According to r2SCAN-D4//ωB97X-D3(BJ), the gas-phase formation of V(CH$_3$O)Cl$_3$ and HCl from VCl$_4$ and CH$_3$OH by protonolysis (remark: the same calculation in ωB97M-V missed its lab check on transition metals' reaction enthalpies) has an enthalpy change of the reaction at 298 K of -21.4 kJ mol⁻¹.

At the ωB97M-V//ωB97X-D3(BJ) level, the gas-phase abstraction Al(CH3CH(CH3)O)(CH3)2 + F → Al(CH3CH(CH3)O)(CH2)(CH3) + HF shows an enthalpy change of the reaction at 298 K of -146.1 kJ mol⁻¹, a Gibbs free energy of reaction at 100 °C and 1 bar of -150.9 kJ mol⁻¹, a Gibbs free energy of reaction at 200 °C and 1 bar of -152.7 kJ mol⁻¹, a Gibbs free energy of reaction at 300 °C and 1 bar of -154.5 kJ mol⁻¹ and a Gibbs free energy of reaction at 400 °C and 1 bar of -156.4 kJ mol⁻¹.